Computed values

Task: estimate the r²SCAN ΔSCF on r²SCAN+rVV10 geometries result for a C atom (in C2H2F3O2; bonded to 3 F and C) of reacted CF3COOH (turned into C2H2F3O2 (with H from the slab, on Ru)) on Ru(0001) surface with a monolayer of hydrogen adsorbed at fcc hollow sites (coverage 0.99 per nm²) (remark: not checked against measurements; other products may be lower).
Answer: binding-energy shift ΔE_B of the C 1s level from that of C bound to 3 F and one C in gaseous CF3COOH after addition of the adsorbate-free surface's work function φ -2.15 eV, initial-state contribution to the C 1s core-level shift relative to C bonded to 3 F and C in gas-phase CF3COOH (work function of the adsorbate-free surface added) -0.31 eV and core-hole screening contribution to the C 1s XPS shift from C coordinated to 3 F and C in CF3COOH vapor with the pre-adsorption surface work function added -1.84 eV

Q: What does PBEsol ΔSCF on r²SCAN+rVV10 geometries give for a C atom (in C2H6N; bonded to 3 H and N; one of 2 alike) of the adsorbed product of the step SiMe3* → SiMe2* + Me* (earlier: SiMe3(NMe2) dissociates at its bond to NMe2) on clean W(110) (coverage 0.88 per nm²) (remark: not checked against measurements; the product may have lower forms)?
A: The C 1s core-electron binding energy shift (ΔCEBE) from C with 3 H and one N as bonded neighbours in an isolated DMATMS molecule, adsorbate-free work function added is -0.93 eV.